DFT results

compound & system & theory & remark & result \\
\hline
low-cristobalite SiO₂(101) with 4.9 single silanol groups per square nanometre & reaction O-Co(C5H5)* + N2H4 → O-Co(NHNH2)* + CpH (co-reactant's ligand exchange; following O-H* + CoCp2 → O-Co(C5H5)* + CpH; the grafted Co is bonded to one O and one OH of the surface), 1.63 nm² cell & ωB97M-V//r²SCAN+rVV10 & r2SCAN+rVV10 missed its lab check on barriers; a lower path may exist; a spin crossing wasn't calculated; its electronic state is in doubt; the reference surface isn't in its lowest form & transition-state energy (relative to the separated reactants) 0.86 eV \\
vitreous LaAlO₃ & reaction Al-O + H2O → Al-OH + H-O of one molecule with one Al-O bond, at one 1.73 Å bond picked as typical, with the attacked Al bonded to 4 O, and the leaving O to 2 Al and 2 La at angles of 84°, 118° and 131° to the bond & r²SCAN on r²SCAN+rVV10 geometries & barely checked against measurements; a learned potential made the glass; other bonds change too; probably about 0.2 eV too low, to judge by coupled cluster on molecules; the search is unsure in glasses with a metal; the attacked bond doesn't fully break & transition-state energy (relative to the free gas and the empty glass) 1.28 eV \\
amorphous Al3O3N & reaction Al-N + H2 → Al-H + H-N of one molecule with one Al-N bond, mean over 3 typical bonds & r²SCAN on r²SCAN+rVV10 geometries & barely checked against measurements; a learned potential made the glass; probably about 0.2 eV too low, to judge by coupled cluster on molecules; the search is unsure in glasses with a metal; at some sites the attacked bond doesn't fully break & transition-state energy (relative to the free gas and the empty glass) 2.85 eV \\
amorphous Y2Si2O7 & reaction Y-O + NH3 → Y-NH2 + H-O of one molecule with one Y-O bond, at one 2.3 Å bond picked as typical, with the attacked Y bonded to 7 O, and the leaving O to 4 Y at angles of 98°, 105° and 125° to the bond & r²SCAN on r²SCAN+rVV10 geometries & barely checked against measurements; a learned potential made the glass; other bonds change too; probably about 0.2 eV too low, to judge by coupled cluster on molecules; the search is unsure in glasses with a metal; the attacked bond doesn't fully break & transition-state energy (relative to the free gas and the empty glass) 2.72 eV; activation barrier (from the molecule's lowest state beside the bond) 2.78 eV \\
vitreous SrTiO₃ & reaction Ti-O + H2 → Ti-H + H-O of one molecule with one Ti-O bond, at one 1.99 Å bond picked as typical, with the attacked Ti bonded to 5 O, and the leaving O to 2 Ti and 2 Sr at angles of 86°, 97° and 101° to the bond & PBE0-D3(BJ) on r²SCAN+rVV10 geometries & barely checked against measurements; a learned potential made the glass; other bonds change too; probably about 0.2 eV too low, to judge by coupled cluster on molecules; the search is unsure in glasses with a metal; reducing the cations instead may be far more favourable & transition-state energy (relative to the free gas and the empty glass) 1.71 eV \\
vitreous Nb₂O₅ & reaction Nb-O + CH3OH → Nb-OCH3 + H-O of one molecule with one Nb-O bond, at one 2.05 Å bond picked as typical, with the attacked Nb bonded to 7 O, and the leaving O to 2 Nb at an angle of 110° to the bond & PBE0-D3(BJ) on r²SCAN+rVV10 geometries & barely checked against measurements; a learned potential made the glass; other bonds change too; probably about 0.2 eV too low, to judge by coupled cluster on molecules; the search is unsure in glasses with a metal; the attacked bond doesn't fully break & transition-state energy (relative to the free gas and the empty glass) 1.11 eV \\
vitreous Ga₂O₃ & reaction Ga-O + NH3 → Ga-NH2 + H-O of one molecule with one Ga-O bond, at one 1.84 Å bond picked as typical, with the attacked Ga bonded to 4 O, and the leaving O to 3 Ga at angles of 114° and 114° to the bond & r²SCAN+rVV10 & barely checked against measurements; a learned potential made the glass; other bonds change too; probably about 0.2 eV too low, to judge by coupled cluster on molecules; the search is unsure in glasses with a metal; the attacked bond doesn't fully break; includes a lasting rearrangement of the glass & transition-state energy (relative to the free gas and the empty glass) 2.47 eV \\
vitreous Hf₂Si₂O₅N₂ & reaction Hf-O + HBr → Hf-Br + H-O of one molecule with one Hf-O bond, at one 2.02 Å bond picked for a low transition state, with the attacked Hf bonded to 3 O and 2 N, and the leaving O to 1 Si and 1 Hf at an angle of 104° to the bond & PBE0-D3(BJ) on r²SCAN+rVV10 geometries & barely checked against measurements; a learned potential made the glass; probably about 0.2 eV too low, to judge by coupled cluster on molecules; the search is unsure in glasses with a metal; the attacked bond doesn't fully break & transition-state energy (relative to the free gas and the empty glass) 0.48 eV; activation barrier (from the molecule's lowest state beside the bond) 0.14 eV \\
H-free amorphous silicon oxycarbide with 9 at.% C (Si₄₂C₁₀O₆₄ model) & reaction Si-C + HCl → Si-Cl + H-C of one molecule with one Si-C bond, at one 1.88 Å bond picked for a low transition state, with the attacked Si bonded to 2 O and 2 C, and the leaving C to 4 Si at angles of 87°, 109° and 139° to the bond & rev-vdW-DF2 on r²SCAN+rVV10 geometries & barely checked against measurements; the glass is a bond-switching model; probably about 0.2 eV too low, to judge by coupled cluster on molecules & transition-state energy (relative to the free gas and the empty glass) 1.38 eV; activation barrier (from the molecule's lowest state beside the bond) 1.78 eV \\
amorphous GeSe & reaction Ge-Ge + H2 → Ge-H + H-Ge of one molecule with one Ge-Ge bond, lowest found in a search over such bonds & rev-vdW-DF2 on r²SCAN+rVV10 geometries & barely checked against measurements; a learned potential made the glass; probably about 0.2 eV too low, to judge by coupled cluster on molecules & transition-state energy (relative to the free gas and the empty glass) 0.76 eV \\
Si₄₀C₄₄H₆₀ model of a-SiC:H at 42 at% H & reaction Si-C + HBr → Si-Br + H-C of one molecule with one Si-C bond, lowest found in a search over such bonds & r²SCAN on r²SCAN+rVV10 geometries & barely checked against measurements; the glass is a bond-switching model; probably about 0.2 eV too low, to judge by coupled cluster on molecules & transition-state energy (relative to the free gas and the empty glass) 0.85 eV \\
amorphous La2Si2O7 & reaction Si-O + NH3 → Si-NH2 + H-O of one molecule with one Si-O bond, at one 1.64 Å bond picked for a low product, with the attacked Si bonded to 4 O, and the leaving O to 1 Si and 2 La at angles of 86° and 165° to the bond & r²SCAN+rVV10 & barely checked against measurements; a learned potential made the glass; other bonds change too; probably about 0.2 eV too low, to judge by coupled cluster on molecules; the search is unsure in glasses with a metal & transition-state energy (relative to the free gas and the empty glass) 1.65 eV \\
vitreous ZnSnO₃ & reaction Zn-O + H2 → Zn-H + H-O of one molecule with one Zn-O bond, at one 2.07 Å bond picked for a low transition state, with the attacked Zn bonded to 4 O, and the leaving O to 3 Zn and 1 Sn at angles of 97°, 111° and 125° to the bond & PBE0-D3(BJ) on r²SCAN+rVV10 geometries & barely checked against measurements; a learned potential made the glass; probably about 0.2 eV too low, to judge by coupled cluster on molecules; the search is unsure in glasses with a metal; reducing the cations instead may be far more favourable; includes a lasting rearrangement of the glass & transition-state energy (relative to the free gas and the empty glass) 0.74 eV \\
vitreous WO₃ & reaction W-O + H2S → W-SH + H-O of one molecule with one W-O bond, at one 1.81 Å bond picked as typical, with the attacked W bonded to 4 O, and the leaving O to 2 W at an angle of 124° to the bond & r²SCAN on r²SCAN+rVV10 geometries & barely checked against measurements; a learned potential made the glass; its cells are open ones, with large voids; probably about 0.2 eV too low, to judge by coupled cluster on molecules; the search is unsure in glasses with a metal; the attacked bond doesn't fully break & transition-state energy (relative to the free gas and the empty glass) 0.95 eV; activation barrier (from the molecule's lowest state beside the bond) 1.22 eV \\
amorphous hydrogenated silicon-rich nitride (SiN:H) with 13 atomic percent hydrogen (simulation cell Si₅₂N₅₆H₁₆) & reaction Si-H + HCl → Si-Cl + H2 of one molecule with one Si-H bond, at one 1.48 Å bond picked for a low transition state, with the attacked Si bonded to 1 H and 3 N, and the leaving H to 1 Si & PBE0-D3(BJ) on r²SCAN+rVV10 geometries & barely checked against measurements; the glass is a bond-switching model; probably about 0.2 eV too low, to judge by coupled cluster on molecules & transition-state energy (relative to the free gas and the empty glass) 0.74 eV; activation barrier (from the molecule's lowest state beside the bond) 1.14 eV \\
vitreous TeO₂ & reaction Te-O + H2O → Te-OH + H-O of one molecule with one Te-O bond, at one 2.13 Å bond picked for a low transition state, with the attacked Te bonded to 4 O, and the leaving O to 2 Te at an angle of 112° to the bond & PBE0-D3(BJ) on r²SCAN+rVV10 geometries & barely checked against measurements; a learned potential made the glass; probably about 0.2 eV too low, to judge by coupled cluster on molecules; a higher saddle may lie on the way & transition-state energy (relative to the free gas and the empty glass) 0.07 eV \\
x = 1.5 composition of a-SiOₓ modeled by Si₄₄O₆₆ & reaction Si-O + HCl → Si-Cl + H-O of one molecule with one Si-O bond, at one 1.66 Å bond picked for a low transition state, with the attacked Si bonded to 3 O and 1 Si, and the leaving O to 2 Si at an angle of 121° to the bond & r²SCAN on r²SCAN+rVV10 geometries & barely checked against measurements; the glass is a bond-switching model; probably about 0.2 eV too low, to judge by coupled cluster on molecules; a higher saddle may lie on the way & transition-state energy (relative to the free gas and the empty glass) 0.71 eV; activation barrier (from the molecule's lowest state beside the bond) 0.52 eV \\
amorphous Si₂₈B₆P₄O₇₅ (BPSG, 3 B : 2 P : 14 Si) & reaction Si-O + H2S → Si-SH + H-O of one molecule with one Si-O bond, mean over 3 typical bonds & PBE0-D3(BJ) on r²SCAN+rVV10 geometries & barely checked against measurements; the glass is a bond-switching model; probably about 0.2 eV too low, to judge by coupled cluster on molecules & transition-state energy (relative to the free gas and the empty glass) 2.15 eV; activation barrier (from the molecule's lowest state beside the bond) 1.98 eV \\
Si₃₆F₈O₆₈ model of FSG (SiOF) containing 7 atom % F & reaction Si-O + HBr → Si-Br + H-O of one molecule with one Si-O bond, mean over 3 typical bonds & PBE0-D3(BJ) on r²SCAN+rVV10 geometries & barely checked against measurements; the glass is a bond-switching model; probably about 0.2 eV too low, to judge by coupled cluster on molecules; at some sites the attacked bond doesn't fully break & transition-state energy (relative to the free gas and the empty glass) 1.72 eV; activation barrier (from the molecule's lowest state beside the bond) 1.96 eV \\
Si(100)-(2×1) with H-Si-Si-H surface dimers & reaction Si-H* + Co(iPr-amd)2 → Si-Co(iPr-amd)* + HiPr-amd (ligand exchange on a hydrogen-ended surface; iPr-amd = N,N'-diisopropylacetamidinato), 1.18 nm² cell & r²SCAN+rVV10 & not checked against measurements; a structure isn't fully relaxed; crowded by its periodic images & transition-state energy (relative to the separated reactants) -0.19 eV \\
amorphous Si3N4 with 4.3 NH2 and 4.3 NH per nm² & etch step (*N)2(*NH)SiF + HCl(g) → (*N)(*NH)SiClF + *NH (HCl breaking the Si-N back bond (to *N)), at the Si that starts bonded to F at 1.61, N at 1.70, N at 1.78 and N at 1.82 Å, whose 1.78 Å bond breaks, 1.16 nm² cell & HSE06-D3(BJ)//r²SCAN+rVV10 & r2SCAN+rVV10 missed its lab check on barriers; a higher saddle may lie on the way; its edge-sharing tetrahedra may be unusually reactive; one patch of a glass that a learned potential made; one site of one small amorphous model; the saddle covers only part of the step; the surface is metastable, as it has a lower form & transition-state energy (relative to the separated reactants) 0.29 eV; reverse barrier 1.26 eV \\
vitreous GeO₂ & reaction Ge-O + CH3OH → Ge-OCH3 + H-O of one molecule with one Ge-O bond, at one 1.75 Å bond picked for a low transition state, with the attacked Ge bonded to 4 O, and the leaving O to 2 Ge at an angle of 113° to the bond & r²SCAN on r²SCAN+rVV10 geometries & barely checked against measurements; a learned potential made the glass; probably about 0.2 eV too low, to judge by coupled cluster on molecules; the attacked bond doesn't fully break & transition-state energy (relative to the free gas and the empty glass) 0.05 eV; activation barrier (from the molecule's lowest state beside the bond) 0.54 eV \\
hydrogen-covered InN(000-1) & reaction SiH2(g) + H* → SiH3* (insertion in a surface bond) at a surface N atom, H on three top atoms in four, 1.30 nm² cell & RPBE//r²SCAN+rVV10 & not checked against measurements; a higher saddle may lie on the way; a lower path may exist; a structure isn't fully relaxed & transition-state energy (relative to the separated reactants) 0.48 eV \\
OSG network (SiCOH) of composition Si₂₂C₂₂O₃₃H₆₆ with as many CH3 groups as silicon atoms & reaction Si-CH3 + H2S → Si-SH + CH4 of one molecule with one Si-CH3 bond, mean over 3 typical bonds & PBE0-D3(BJ) on r²SCAN+rVV10 geometries & barely checked against measurements; the glass is a bond-switching model; probably about 0.2 eV too low, to judge by coupled cluster on molecules & transition-state energy (relative to the free gas and the empty glass) 2.36 eV; activation barrier (from the molecule's lowest state beside the bond) 2.62 eV \\